Within binary-encounter-Bethe (BEB) theory on G0W0 levels//ωB97X-D3(BJ), gaseous Mo(O)H (name: hydridooxomolybdenum) (remark: not checked against measurements) is found to have a Maxwellian-averaged ionization rate coefficient at an electron temperature of 2 eV of 4e-16 m³/s, a Maxwellian-averaged ionization rate coefficient at an electron temperature of 3 eV of 2.6e-15 m³/s, a Maxwellian-averaged ionization rate coefficient at an electron temperature of 5 eV of 1.4e-14 m³/s and a Maxwellian-averaged ionization rate coefficient at an electron temperature of 10 eV of 6.1e-14 m³/s.